Simulation summary

Compound; Case; Functional; Remark; Transition level above valence band of bixbyite In2O3 (+1/-1) [eV]
interstitial H atom close to the interface of a-Al2O3 with bixbyite-type In2O3(001); on the a-Al2O3 side, 0.4 Å from interface 2, bonds: 1 O at charge +1, 1 In at charge -1; TASK; "one site in one model; one charge is only metastable; the same calculation in HSE06 missed its lab check"; 3.68